Simulation summary

- Li₄ICl₃ (#221): DFT-PBEsol (remark: doubtful: the cell and its end members may not have kept one structure) energy of mixing from LiCl and LiI in the Fm-3m structure 68.59 meV/atom